- BaCo2Ga9 in P6/mmm: DFT-r2SCAN rigidity modulus 57 GPa, Young's modulus of elasticity 139 GPa
- YZnSn in P63/mmc: DFT-r2SCAN rigidity modulus 49 GPa, Young's modulus of elasticity 119 GPa
- Mo2SbS2 in No. 11: DFT-PBE rigidity modulus 50 GPa, Young's modulus of elasticity 124 GPa
- OsB3 in No. 187: DFT-r2SCAN rigidity modulus 207 GPa, Young's modulus of elasticity 513 GPa
- In13Zr4Mg3 in No. 83: DFT-r2SCAN rigidity modulus 25 GPa, Young's modulus of elasticity 67 GPa
- B20 cobalt monosilicide in No. 198: DFT-r2SCAN rigidity modulus 132.5 GPa, Young's modulus of elasticity 337 GPa
- Si3B7C3P7 in No. 160: DFT-PBE rigidity modulus 157 GPa, Young's modulus of elasticity 362 GPa
- CsCl-type AgSc: DFT-PBE rigidity modulus 31.4 GPa, Young's modulus of elasticity 83 GPa
- K2PdC4 in P-3m1: DFT-r2SCAN rigidity modulus 15 GPa, Young's modulus of elasticity 40 GPa
- RuLiB in No. 70: DFT-r2SCAN rigidity modulus 38 GPa, Young's modulus of elasticity 105 GPa
- CoO(OH) in Pmn21: r²SCAN+U rigidity modulus 154.4 GPa, Young's modulus of elasticity 378 GPa
- Ga2PdY in No. 63: DFT-r2SCAN rigidity modulus 55 GPa, Young's modulus of elasticity 141 GPa
- BiPd2LaSb in No. 129: DFT-r2SCAN rigidity modulus 19 GPa, Young's modulus of elasticity 53 GPa
- LuLaSe2 in No. 227: DFT-r2SCAN rigidity modulus 35 GPa, Young's modulus of elasticity 93 GPa
- ZrTiSe2 in P21/m: DFT-r2SCAN rigidity modulus 62 GPa, Young's modulus of elasticity 151 GPa
- AuKSe2 in No. 127: r²SCAN+rVV10 rigidity modulus 14 GPa, Young's modulus of elasticity 36 GPa
- Co2LuB2 in No. 139: DFT-r2SCAN rigidity modulus 127 GPa, Young's modulus of elasticity 299 GPa
- InNbRu2 in No. 225: DFT-r2SCAN rigidity modulus 112 GPa, Young's modulus of elasticity 289 GPa
- alpha-uranium trioxide in No. 164: DFT-r2SCAN rigidity modulus 51 GPa, Young's modulus of elasticity 141 GPa
- Ir2SrGe2 in No. 139: DFT-r2SCAN rigidity modulus 73 GPa, Young's modulus of elasticity 177 GPa
- Heusler Ni2TiGa in Fm-3m: DFT-PBE rigidity modulus 48.8 GPa, Young's modulus of elasticity 133 GPa
- Al5Ni2La in No. 71: DFT-PBE rigidity modulus 60 GPa, Young's modulus of elasticity 149 GPa
- NiTaSi in No. 62: DFT-r2SCAN rigidity modulus 108 GPa, Young's modulus of elasticity 281 GPa
- In2RbSbO6 in No. 1: DFT-r2SCAN rigidity modulus 25 GPa, Young's modulus of elasticity 64 GPa
- Ni2RhPtZn4 in I4/mmm: DFT-r2SCAN rigidity modulus 74 GPa, Young's modulus of elasticity 196 GPa
- OsZr in No. 221: DFT-PBE rigidity modulus 100.7 GPa, Young's modulus of elasticity 260 GPa
- manganese antimony nitride in No. 115: DFT-r2SCAN rigidity modulus 48 GPa, Young's modulus of elasticity 121 GPa
- ZnAg2Se2 in No. 115: r²SCAN+rVV10 rigidity modulus 18 GPa, Young's modulus of elasticity 50 GPa
- WReOs2B2 in P3m1: DFT-r2SCAN rigidity modulus 238 GPa, Young's modulus of elasticity 588 GPa
- Mn3Na2O7 in No. 2: r²SCAN+rVV10 rigidity modulus 40 GPa, Young's modulus of elasticity 104 GPa
- potassium monophosphide in No. 19: DFT-r2SCAN rigidity modulus 11 GPa, Young's modulus of elasticity 28 GPa
- TmNi4B4 in P42/n: DFT-PBE rigidity modulus 73 GPa, Young's modulus of elasticity 196 GPa